Calculated properties

Calculations on interstitial Mo in cubic Sc2O3 (space group Ia-3) with r2SCAN with HSE06 band edges (remark: further charges may be stable) yield a zero-phonon line for hole capture in charge state +2 of 2.89 eV.
Calculations on W on Ta's site in M'-YTaO4 (space group P2/c) with r2SCAN with HSE06 band edges yield a zero-phonon line for hole capture in charge state 0 of 3.96 eV.
With DFT-HSE06, we obtain for Ru_Si in zinc blende GeSi (space group F4̄3m, no. 216) (remark: further charges may be stable) a zero-phonon line for hole capture in charge state -1 of 0.95 eV, a reorganisation energy λ for hole capture by a centre of charge -1 of 0.18 eV, an average vibrational quantum for hole capture by a center of charge -1 of 27 meV, a photoluminescence peak energy for radiative recombination of a valence-band hole with the defect in charge state -1 of 0.77 eV and an emission FWHM at room temperature for hole capture in charge state -1 of 0.24 eV.
With DD-RSH-CAM, we obtain for Cu_Cd in stannite copper cadmium tin sulfide (space group I4̄2m, no. 121) a zero-phonon line for hole capture in charge state -1 of 1.05 eV, a reorganisation energy λ for hole capture by a centre of charge -1 of 0.15 eV, an average vibrational quantum for hole capture by a center of charge -1 of 32 meV, a photoluminescence peak energy for radiative recombination of a valence-band hole with the defect in charge state -1 of 0.89 eV and an emission FWHM at room temperature for hole capture in charge state -1 of 0.22 eV.
With DD-RSH-CAM, we obtain for Sb_Al in cubic gallium aluminum antimonide Ga₇AlSb₈ (space group F4̄3m, no. 216) (remark: further charges may be stable) a no-phonon line energy for electron trapping by the defect in charge state +2 of 0.59 eV.
With r2SCAN with HSE06 band edges, we obtain for interstitial B in Na2BeB2O5 (space group C2/c) (remark: further charges may be stable) a zero-phonon line for hole capture in charge state 0 of 4.63 eV, a reorganisation energy λ for hole capture by a centre of charge 0 of 1.21 eV, an average vibrational quantum for hole capture by a center of charge 0 of 138 meV, a Huang–Rhys factor (lower bound) for hole capture in the 0 charge state of 8.8, a classical activation energy for non-radiative capture of a hole by the defect with charge 0 of 2.41 eV and a photoluminescence peak energy for radiative recombination of a valence-band hole with the defect in charge state 0 of 3.42 eV.
Calculations on a vanadium-for-Y substitution in y-yttrium disilicate with r2SCAN with HSE06 band edges (remark: further charges may be stable) yield a zero-phonon line for hole capture in charge state -1 of 4.31 eV, a reorganisation energy λ for hole capture by a centre of charge -1 of 1.19 eV, an average vibrational quantum for hole capture by a center of charge -1 of 70 meV, a Huang–Rhys factor (lower bound) for hole capture in the -1 charge state of 16.9, a classical activation energy for non-radiative capture of a hole by the defect with charge -1 of 2.05 eV and a photoluminescence peak energy for radiative recombination of a valence-band hole with the defect in charge state -1 of 3.12 eV.
Calculations on Alᵢ in orthorhombic yttrium aluminum oxide Y₃AlO₆ (space group Cmc2₁, no. 36) with r2SCAN with HSE06 band edges (remark: further charges may be stable) yield a zero-phonon line for hole capture in charge state +1 of 4.03 eV, a reorganisation energy λ for hole capture by a centre of charge +1 of 1.30 eV, an average vibrational quantum for hole capture by a center of charge +1 of 68 meV, a Huang–Rhys factor (lower bound) for hole capture in the +1 charge state of 19.0, a classical activation energy for non-radiative capture of a hole by the defect with charge +1 of 1.44 eV and a photoluminescence peak energy for radiative recombination of a valence-band hole with the defect in charge state +1 of 2.73 eV.
Calculations on Wᵢ in tetragonal scandium tungsten oxide Sc₂WO₆ (space group P4₂/mnm, no. 136) with r2SCAN with HSE06 band edges (remark: further charges may be stable) yield a zero-phonon line for hole capture in charge state +4 of 2.20 eV.
With r2SCAN with HSE06 band edges, we obtain for Nb_Th in monoclinic rubidium thorium molybdenum oxide Rb₄ThMo₄O₁₆ (space group C2/c, no. 15) (remark: further charges may be stable) a zero-phonon line for hole capture in charge state 0 of 3.68 eV, a reorganisation energy λ for hole capture by a centre of charge 0 of 0.70 eV, an average vibrational quantum for hole capture by a center of charge 0 of 90 meV, a Huang–Rhys factor (lower bound) for hole capture in the 0 charge state of 7.8, a classical activation energy for non-radiative capture of a hole by the defect with charge 0 of 3.16 eV and a photoluminescence peak energy for radiative recombination of a valence-band hole with the defect in charge state 0 of 2.98 eV.
Calculations on Nb_Hf in tetragonal strontium hafnate with r2SCAN with HSE06 band edges (remark: further charges may be stable; The perfect crystal gains by a distortion that a defect or a carrier set off in another calculation, so it is probably unstable at 0 K, and these numbers are for the undistorted form) yield a zero-phonon line for hole capture in charge state 0 of 4.48 eV, a reorganisation energy λ for hole capture by a centre of charge 0 of 1.01 eV, an average vibrational quantum for hole capture by a center of charge 0 of 85 meV, a Huang–Rhys factor (lower bound) for hole capture in the 0 charge state of 11.9, a classical activation energy for non-radiative capture of a hole by the defect with charge 0 of 2.99 eV and a photoluminescence peak energy for radiative recombination of a valence-band hole with the defect in charge state 0 of 3.47 eV.
With r2SCAN with HSE06 band edges, we obtain for W on Nb's site in Sr2GaNbO6 (space group I4/m) (remark: further charges may be stable) a zero-phonon line for hole capture in charge state 0 of 4.05 eV, a reorganisation energy λ for hole capture by a centre of charge 0 of 0.99 eV, an average vibrational quantum for hole capture by a center of charge 0 of 84 meV, a Huang–Rhys factor (lower bound) for hole capture in the 0 charge state of 11.8, a classical activation energy for non-radiative capture of a hole by the defect with charge 0 of 2.37 eV and a photoluminescence peak energy for radiative recombination of a valence-band hole with the defect in charge state 0 of 3.06 eV.
Calculations on a vanadium-for-Mg substitution in triclinic Ca₂Mg(PO₄)₂·2H₂O (space group P1̄, no. 2) with r2SCAN with HSE06 band edges yield a no-phonon line energy for electron trapping by the defect in charge state +1 of 3.89 eV.
Calculations on Ta_Hf in CdI2-type hafnium diselenide with DFT-HSE06 yield a zero-phonon line for hole capture in charge state 0 of 0.77 eV, a reorganisation energy λ for hole capture by a centre of charge 0 of 0.27 eV, an average vibrational quantum for hole capture by a center of charge 0 of 21 meV, a Huang–Rhys factor (lower bound) for hole capture in the 0 charge state of 12.9, a classical activation energy for non-radiative capture of a hole by the defect with charge 0 of 0.23 eV and a photoluminescence peak energy for radiative recombination of a valence-band hole with the defect in charge state 0 of 0.50 eV.
Calculations on a vanadium-for-Y substitution in cubic SrY₂O₄ (strontium yttrium oxide) (space group Fd3̄m, no. 227) with r2SCAN with HSE06 band edges yield a no-phonon line energy for electron trapping by the defect in charge state +2 of 3.05 eV, a lattice relaxation energy for electron capture by the +2 charge state of 0.95 eV, an average phonon energy for electron capture in charge state +2 of 70 meV, a PL peak position for radiative electron capture by the +2 charge state of 2.10 eV and a luminescence band width at room temperature for capture of an electron by the defect with charge +2 of 0.65 eV.
With r2SCAN+rVV10 with HSE06 band edges, we obtain for Ce_In in cubic indium aluminum antimonide InAl₃Sb₄ (space group P4̄3m, no. 215) a zero-phonon line for hole capture in charge state -1 of 1.31 eV, a reorganisation energy λ for hole capture by a centre of charge -1 of 0.12 eV, an average vibrational quantum for hole capture by a center of charge -1 of 25 meV, a photoluminescence peak energy for radiative recombination of a valence-band hole with the defect in charge state -1 of 1.20 eV and an emission FWHM at room temperature for hole capture in charge state -1 of 0.19 eV.